First-principles data

compound & symmetry & method & remark & energy of mixing from Cd5HgS6 and Zn5HgS6 in the Pm structure [meV/atom] \\
\hline
zinc cadmium mercury sulfide (ZnCd$_4$HgS$_6$) & Pm, monoclinic & WC & doubtful: it includes the strain energy of another functional's geometry & 6.626 \\